{"formula": "HfZr2Cu", "sg": "P4/mmm", "case": "(110) surface, 6.7 Å film", "xc": "r2SCAN+D3(BJ)-ATM+SOC", "DOS within ~0.2 eV of E_F [states/eV per atom]": 1.355}
{"formula": "Pb2Sn2S3Se", "sg": "P4mm, No. 99", "case": "(110) face, 5.9-Å-thick slab", "xc": "LDA", "E_vac − E_VBM [eV]": 4.78}